Calculated properties

Crystal, System, Functional, Remark, Result
Al₂SiO₅/GaN(0001) interface with a nearby oxygen vacancy, "0.8 Å into the amorphous Al2SiO5 from interface 1, the Ga face, (0001), of GaN against Al2SiO5, total charge 0, reaction: the O vacancy + H2 → 2 H on its cations", r2SCAN meta-GGA, one path at one site in one model; not checked against measurements, E_TS relative to neutral site + H₂(g) 1.31 eV; energy of the final state with respect to the neutral site plus free H₂ 0.12 eV
an O vacancy near the interface of amorphous Al2O3 on monolayer MoS2, "6.2 Å into the amorphous Al2O3 from interface 1, total charge 0, reaction: the O vacancy + H2 → 2 H on its cations", r²SCAN+rVV10, "one path at one site in one model; may include a change elsewhere in the stack; the H2 is bound to the site; more than one step, with one saddle converged; not checked against measurements", E_TS relative to neutral site + H₂(g) 0.78 eV
V_O near the m-HfO₂(001)/a-SiO₂ interface, "0.5 Å into the monoclinic HfO2 from interface 2, total charge 0, reaction: the O vacancy + H2 → 2 H on its cations", RPBE, one path at one site in one model; not checked against measurements, E_TS relative to neutral site + H₂(g) 1.68 eV; energy of the final state with respect to the neutral site plus free H₂ -0.55 eV
ordinary Si–O bond in the vicinity of the interface of amorphous Al₂O₃ on amorphous SiO₂, "0.4 Å into the amorphous Al2O3 from interface 1, total charge 0, reaction: Si-O + H2 → Si-H + H-O", RPBE, "one path at one site in one model; more than one step, with one saddle converged; not checked against measurements", E_TS relative to neutral site + H₂(g) 3.10 eV